HSE06 predicts that CB electrons in TmBi2O4Cl in P4/mmm, tetragonal has a Seebeck coefficient at 900 K (doping 1e+18 per cm³) of -478 μV/K, a Seebeck coefficient at 900 K (doping 1e+19 per cm³) of -283 μV/K and a Seebeck coefficient at 900 K (doping 1e+20 per cm³) of -115 μV/K. HSE06+SOC gives hole-type charge carriers in rubidium tetrafluoroborate (RbBF4) in Pnma, orthorhombic (remark: The holes are so heavy that they may hop rather than move in bands, which the calculation assumes) a Seebeck coefficient at 900 K (doping 1e+18 per cm³) of 961 μV/K, a Seebeck coefficient at 900 K (doping 1e+19 per cm³) of 762 μV/K, a Seebeck coefficient at 900 K (doping 1e+20 per cm³) of 564 μV/K and a Seebeck coefficient at 900 K (doping 1e+21 per cm³) of 365 μV/K. r2SCAN+SOC gives holes in Ag3BO3 in R-3c (remark: The undoped crystal's own electrons and holes change the coefficient by 10 μV/K or more up to 10¹⁸ per cm³ at 900 K, and the second set's often at heavier doping and lower temperature too. Those values hang on the gap, and on giving electrons and holes the same relaxation time. r2SCAN usually makes a gap too narrow. HSE06 gives these bands a gap of 2.20 eV) a Seebeck coefficient at 900 K (doping 1e+18 per cm³) of 378 μV/K, a Seebeck coefficient at 900 K (doping 1e+19 per cm³) of 606 μV/K, a Seebeck coefficient at 900 K (doping 1e+20 per cm³) of 414 μV/K and a Seebeck coefficient at 900 K (doping 1e+21 per cm³) of 217 μV/K. HSE06+SOC gives hole-type charge carriers in Ba2Y2O5 in P4/mmm, tetragonal a Seebeck coefficient at 900 K (doping 1e+18 per cm³) of 774 μV/K, a Seebeck coefficient at 900 K (doping 1e+19 per cm³) of 576 μV/K, a Seebeck coefficient at 900 K (doping 1e+20 per cm³) of 381 μV/K and a Seebeck coefficient at 900 K (doping 1e+21 per cm³) of 207 μV/K. HSE06+SOC predicts that CB electrons in CuInGeSe4 in I-4, tetragonal has a Seebeck coefficient at 900 K (doping 1e+18 per cm³) of -454 μV/K, a Seebeck coefficient at 900 K (doping 1e+19 per cm³) of -267 μV/K and a Seebeck coefficient at 900 K (doping 1e+20 per cm³) of -146 μV/K. r2SCAN+SOC predicts that CB electrons in yttrium iodide (YI3) in R-3, rhombohedral has a Seebeck coefficient at 900 K (doping 1e+18 per cm³) of -790 μV/K, a Seebeck coefficient at 900 K (doping 1e+19 per cm³) of -592 μV/K, a Seebeck coefficient at 900 K (doping 1e+20 per cm³) of -394 μV/K and a Seebeck coefficient at 900 K (doping 1e+21 per cm³) of -194 μV/K. HSE06+SOC gives holes in AgCoS2 in R-3m a Seebeck coefficient at 900 K (doping 1e+18 per cm³) of 655 μV/K, a Seebeck coefficient at 900 K (doping 1e+19 per cm³) of 479 μV/K, a Seebeck coefficient at 900 K (doping 1e+20 per cm³) of 288 μV/K and a Seebeck coefficient at 900 K (doping 1e+21 per cm³) of 122 μV/K. r2SCAN+SOC predicts that electrons in Ca2ZnSi2O7 in P-421m has a Seebeck coefficient at 900 K (doping 1e+18 per cm³) of -543 μV/K, a Seebeck coefficient at 900 K (doping 1e+19 per cm³) of -347 μV/K and a Seebeck coefficient at 900 K (doping 1e+20 per cm³) of -163 μV/K. r2SCAN+SOC gives electrons in CsYZnSe3 in Cmcm a Seebeck coefficient at 900 K (doping 1e+18 per cm³) of -651 μV/K, a Seebeck coefficient at 900 K (doping 1e+19 per cm³) of -453 μV/K, a Seebeck coefficient at 900 K (doping 1e+20 per cm³) of -259 μV/K and a Seebeck coefficient at 900 K (doping 1e+21 per cm³) of -97 μV/K. HSE06+SOC gives holes in LaAgMo2O8 in I-4 (remark: The holes are so heavy that they may hop rather than move in bands, which the calculation assumes) a Seebeck coefficient at 900 K (doping 1e+18 per cm³) of 856 μV/K, a Seebeck coefficient at 900 K (doping 1e+19 per cm³) of 657 μV/K, a Seebeck coefficient at 900 K (doping 1e+20 per cm³) of 459 μV/K and a Seebeck coefficient at 900 K (doping 1e+21 per cm³) of 263 μV/K. HSE06+SOC gives CB electrons in Ba2Zn2P2O in C2/m, monoclinic a Seebeck coefficient at 900 K (doping 1e+18 per cm³) of -522 μV/K, a Seebeck coefficient at 900 K (doping 1e+19 per cm³) of -326 μV/K and a Seebeck coefficient at 900 K (doping 1e+20 per cm³) of -148 μV/K. HSE06+SOC gives CB electrons in InGa5As4 in R3m, rhombohedral a Seebeck coefficient at 900 K (doping 1e+18 per cm³) of -1 μV/K, a Seebeck coefficient at 900 K (doping 1e+19 per cm³) of -1 μV/K, a Seebeck coefficient at 900 K (doping 1e+20 per cm³) of -2 μV/K and a Seebeck coefficient at 900 K (doping 1e+21 per cm³) of -5 μV/K. r2SCAN+SOC predicts that electrons in TiO2-II in Pbcn has a Seebeck coefficient at 900 K (doping 1e+18 per cm³) of -915 μV/K, a Seebeck coefficient at 900 K (doping 1e+19 per cm³) of -716 μV/K, a Seebeck coefficient at 900 K (doping 1e+20 per cm³) of -518 μV/K and a Seebeck coefficient at 900 K (doping 1e+21 per cm³) of -321 μV/K. r2SCAN+SOC predicts that CB electrons in Cd2OSe in I-42d, tetragonal (remark: The undoped crystal's own electrons and holes change the coefficient by 10 μV/K or more up to 10¹⁸ per cm³ at 600 K and up to 10¹⁹ at 900 K, and the second set's often at heavier doping and lower temperature too. Those values hang on the gap, and on giving electrons and holes the same relaxation time. r2SCAN usually makes a gap too narrow. HSE06 gives these bands a gap of 0.81 eV) has a Seebeck coefficient at 900 K (doping 1e+18 per cm³) of -148 μV/K and a Seebeck coefficient at 900 K (doping 1e+19 per cm³) of -134 μV/K. r2SCAN+SOC predicts that CB electrons in layered perovskite Ca3Ti2O7 has a Seebeck coefficient at 900 K (doping 1e+18 per cm³) of -690 μV/K, a Seebeck coefficient at 900 K (doping 1e+19 per cm³) of -492 μV/K, a Seebeck coefficient at 900 K (doping 1e+20 per cm³) of -294 μV/K and a Seebeck coefficient at 900 K (doping 1e+21 per cm³) of -108 μV/K. r2SCAN+SOC gives hole-type charge carriers in BaCaSi in P4/nmm, tetragonal (remark: The undoped crystal's own electrons and holes change the coefficient by 10 μV/K or more up to 10¹⁸ per cm³ at 300 K, up to 10²⁰ at 600 K and up to 10²⁰ at 900 K, and the second set's often at heavier doping and lower temperature too. Those values, of which some even have their sign reversed, hang on the gap, and on giving electrons and holes the same relaxation time. r2SCAN usually makes a gap too narrow. HSE06 gives these bands a gap of 0.44 eV) a Seebeck coefficient at 900 K (doping 1e+18 per cm³) of -97 μV/K, a Seebeck coefficient at 900 K (doping 1e+19 per cm³) of -67 μV/K, a Seebeck coefficient at 900 K (doping 1e+20 per cm³) of 203 μV/K and a Seebeck coefficient at 900 K (doping 1e+21 per cm³) of 169 μV/K.